First-principles data

Q: What does r2SCAN+rVV10 give for a (100)-oriented surface of TaRhNiZn (I-4m2) (slab thickness = 7.7 Å)?
A: The N(E) within ~0.2 eV of EF is 0.586 states/eV per atom.